DFT results

compound & symmetry & system & theory & distance between K and its nearest neighbor Al in the +1 charge state [Å] \\
\hline
ordered AlSb0.125As0.875 & F-43m & K at an interstitial site (K_i), alloy with an ordered atomic arrangement & DD-RSH-CAM & 2.74 \\